Calculated properties

| Formula | Symmetry | System | Method | Remark | Result |
|---|---|---|---|---|---|
| Ag2AsS3 | Cm | Se substituting for S (next to 2 Ag and 2 As), 1 in 15 | r²SCAN | doubtful: the cells may differ in a second way, such as a distortion that only some of them made, so their differences needn't come from the stated change | mean dopant-site bond length (CN = 4) 2.641 Å |
| eulytine (Bi4Si3O12) | - | Te_{Si} center, 1 in 6 | r²SCAN | - | mean dopant-site bond length (CN = 4) 1.969 Å; change in cell volume per atom 4.148 % |